Computed values

Within r²SCAN, the N3 Y1 Zr2(10-13) surface (space group P-3m1) is found to have a work function of 2.43 eV.
Within r²SCAN, Rh1 Sc1 Se1 (space group F-43m) is found to have a density of 6.81 g/cm³, an energy above competing phases of 213 meV/atom, a cohesive energy of 5.17 eV/atom and a states at Fermi level of 0.01 per eV per atom.